DFT results

## Na4ThMo4O16 [I4_1/a]
DFT-r2SCAN results
calculated bandgap energy: 4.35 eV